Task: estimate the r2SCAN+rVV10 result for ScCr2As2 in P4/nmm.
Answer: volume 17 A^3/atom

Task: estimate the r2SCAN+rVV10 result for Bi₂SiTe₅ in R3̄m.
Answer: E_f 0.0 eV per atom

Task: estimate the r2SCAN+rVV10 result for AuNbSe₄ in P1̄.
Answer: theoretical density 7.48 g/cm³, decomposition energy ΔEd (compound minus competing phases) 104 meV/atom, cohesive energy (E_coh) 4.02 eV per atom and total DOS at the Fermi energy 0.29 per eV per atom

Task: estimate the G₀W₀@r2SCAN result for α-Fe₂O₃ in R3̄c (start: r²SCAN).
Answer: Eg (G0W0/r2SCAN) 2.35 eV, G0W0/r2SCAN lowest spin-allowed direct bandgap 2.36 eV, splitting between majority- and minority-spin conduction band minima in r²SCAN-based G0W0 0.00 eV and quasiparticle spin splitting of the VB edge in r²SCAN-based G_0W_0 0.00 eV
As measured, Fe2O3 (R-3c) has a band gap of 2.2 eV (hematite).